{"formula": "InGeF7", "sg": "P2_1", "xc": "r²SCAN", "remark": "signs depend on the cell's orientation", "r61^el [pm/V]": -0.06, "r32^el [pm/V]": -0.01, "r41^el [pm/V]": -0.04, "r12^el [pm/V]": -0.06, "r63^el [pm/V]": -0.04, "r52^el [pm/V]": -0.04}
{"formula": "SrCa3Hf4O12", "sg": "Pm", "xc": "r²SCAN", "remark": "signs depend on the cell's orientation", "r11^el [pm/V]": -0.10, "r62^el [pm/V]": 0.04, "r42^el [pm/V]": -0.02, "r31^el [pm/V]": 0.03, "r53^el [pm/V]": 0.03, "r51^el [pm/V]": 0.00}
{"formula": "Zn2SnSe4", "sg": "I-42m", "xc": "r2SCAN and r2SCAN+rVV10", "remark": "signs depend on the cell's orientation", "r63^el [pm/V]": 4.17, "r41^el [pm/V]": 4.05}
{"formula": "Zn2NCl", "sg": "Pna2_1", "xc": "r²SCAN", "remark": "signs depend on the cell's orientation", "r13^el [pm/V]": -0.45, "r23^el [pm/V]": -0.61, "r33^el [pm/V]": 1.24, "r51^el [pm/V]": -0.43, "r42^el [pm/V]": -0.61}
{"formula": "Sr2ZnGe2O7 melilite", "xc": "r²SCAN", "remark": "signs depend on the cell's orientation", "r41^el [pm/V]": -0.03, "r63^el [pm/V]": -0.03}
{"formula": "4H-AlN", "sg": "P63mc", "xc": "r²SCAN", "remark": "signs depend on the cell's orientation", "r33^el [pm/V]": -0.46, "r13^el [pm/V]": -0.02, "r51^el [pm/V]": -0.02}
{"formula": "Zn4P6ON12", "sg": "I-43m", "xc": "r²SCAN", "remark": "signs depend on the cell's orientation", "r41^el [pm/V]": -0.68}
{"formula": "LiBO2", "sg": "I-42d", "xc": "r²SCAN", "remark": "signs depend on the cell's orientation", "r63^el [pm/V]": -0.33, "r41^el [pm/V]": -0.32}
{"formula": "GeO2", "sg": "I-4m2", "xc": "r²SCAN", "remark": "signs depend on the cell's orientation", "r13^el [pm/V]": 1.16, "r51^el [pm/V]": 1.17}
{"formula": "RbNbB2O6", "sg": "Pmn2_1", "xc": "r²SCAN", "remark": "signs depend on the cell's orientation", "r33^el [pm/V]": -0.34, "r13^el [pm/V]": 0.43, "r23^el [pm/V]": 0.03, "r51^el [pm/V]": 0.42, "r42^el [pm/V]": 0.03}
{"formula": "strontium aluminum oxide SrAl2O4", "sg": "C2", "xc": "r²SCAN", "remark": "signs depend on the cell's orientation", "r43^el [pm/V]": -0.26, "r22^el [pm/V]": -0.05, "r32^el [pm/V]": -0.26, "r12^el [pm/V]": 0.04, "r41^el [pm/V]": 0.09, "r63^el [pm/V]": 0.09}
{"formula": "Na5Pr4Ge4O16F", "sg": "I-4", "xc": "r²SCAN", "remark": "signs depend on the cell's orientation", "r63^el [pm/V]": -0.01, "r13^el [pm/V]": 0.15, "r51^el [pm/V]": 0.15, "r41^el [pm/V]": -0.01}
{"formula": "Ag3PO4", "sg": "R3c", "xc": "r²SCAN", "remark": "signs depend on the cell's orientation", "r13^el [pm/V]": -0.11, "r22^el [pm/V]": 0.05, "r51^el [pm/V]": -0.11, "r33^el [pm/V]": -0.92}
{"formula": "MgZnSeS", "sg": "P3m1", "xc": "r²SCAN", "remark": "signs depend on the cell's orientation", "r22^el [pm/V]": 1.16, "r33^el [pm/V]": 0.86, "r13^el [pm/V]": -0.43, "r51^el [pm/V]": -0.45}
{"formula": "ScGeSbO6", "sg": "P4_2nm", "xc": "r²SCAN", "remark": "signs depend on the cell's orientation", "r33^el [pm/V]": 0.13, "r13^el [pm/V]": -0.14, "r51^el [pm/V]": -0.13}
{"formula": "lead zirconium titanium oxide Pb2ZrTiO6", "sg": "Cm", "xc": "r²SCAN", "remark": "signs depend on the cell's orientation", "r53^el [pm/V]": 1.22, "r33^el [pm/V]": -0.18, "r11^el [pm/V]": 1.17, "r23^el [pm/V]": -0.22, "r13^el [pm/V]": -0.01, "r31^el [pm/V]": 1.11}
{"formula": "wurtsalt ZnZrN2", "xc": "r²SCAN", "remark": "signs depend on the cell's orientation", "r22^el [pm/V]": 0.62, "r51^el [pm/V]": -0.39, "r13^el [pm/V]": -0.32, "r33^el [pm/V]": -0.79}
{"formula": "K3Nb(O2)4", "sg": "I-42m", "xc": "r²SCAN", "remark": "signs depend on the cell's orientation", "r63^el [pm/V]": 0.34, "r41^el [pm/V]": 0.34}
{"formula": "27R-SiC", "sg": "R3m", "xc": "r²SCAN", "remark": "signs depend on the cell's orientation", "r51^el [pm/V]": 0.52, "r13^el [pm/V]": 0.54, "r33^el [pm/V]": -0.82, "r22^el [pm/V]": -0.08}
{"formula": "barium niobium vanadium oxide BaNbVO6", "sg": "P3", "xc": "r²SCAN", "remark": "signs depend on the cell's orientation", "r51^el [pm/V]": 0.67, "r11^el [pm/V]": -0.83, "r22^el [pm/V]": 0.63, "r13^el [pm/V]": 0.46, "r41^el [pm/V]": 0.00, "r33^el [pm/V]": -1.05}
{"formula": "In2Te3", "sg": "Cc", "xc": "r2SCAN and r2SCAN+rVV10", "remark": "signs depend on the cell's orientation", "r33^el [pm/V]": 12.2, "r13^el [pm/V]": -2.90, "r11^el [pm/V]": 4.08, "r51^el [pm/V]": -2.74, "r53^el [pm/V]": 1.09, "r23^el [pm/V]": -1.15}
{"formula": "stannite Cu2CdGeS4", "xc": "r²SCAN", "remark": "signs depend on the cell's orientation", "r41^el [pm/V]": 2.87, "r63^el [pm/V]": 3.10}
{"formula": "SnOF2", "sg": "Pca21", "xc": "r2SCAN and r2SCAN+rVV10", "remark": "signs depend on the cell's orientation", "r23^el [pm/V]": 0.43, "r13^el [pm/V]": -0.06, "r33^el [pm/V]": -1.37, "r42^el [pm/V]": 0.37, "r51^el [pm/V]": -0.07}
{"formula": "La3SiO2N3", "sg": "Fmm2", "xc": "r²SCAN", "remark": "signs depend on the cell's orientation", "r33^el [pm/V]": -0.51, "r13^el [pm/V]": 0.15, "r23^el [pm/V]": 0.22, "r42^el [pm/V]": 0.22, "r51^el [pm/V]": 0.15}